According to DFT-r2SCAN, Ti2CrCo [P4/mmm] has a DOS near E_F (about ±0.4 eV) of 0.903 states/eV per atom.

According to vdW-DF3-opt1, L11 AgPt has a DOS near E_F (about ±0.4 eV) of 0.446 states/eV per atom.

According to DFT-PBEsol, HgAuAgLi2Hf [Pm, no. 6] ((1,1) superlattice) has a DOS near E_F (about ±0.4 eV) of 0.403 states/eV per atom.

According to DFT-PBEsol, La2NiPtGe4 [C2/m] (2 + 2 superlattice) has a DOS near E_F (about ±0.4 eV) of 0.430 states/eV per atom.

At the DFT-PBEsol level, PtNiYbAs2 [Cmme, no. 67] ((1,1) superlattice) (remark: doubtful: the average over energy may be far from the value at the Fermi level itself, and can even change the other way) shows a DOS near E_F (about ±0.4 eV) of 1.912 states/eV per atom.

According to HSE12+SOC, Sc3SiS2 [Immm, no. 71] has a DOS near E_F (about ±0.4 eV) of 0.228 states/eV per atom.

According to vdW-DF, HfCaSb2 [R-3m, no. 166] has a DOS near E_F (about ±0.4 eV) of 0.236 states/eV per atom.

According to DFT-r2SCAN, CdAgCuAuSc4 [R-3m, no. 166] ((2,2) superlattice) has a DOS near E_F (about ±0.4 eV) of 0.758 states/eV per atom.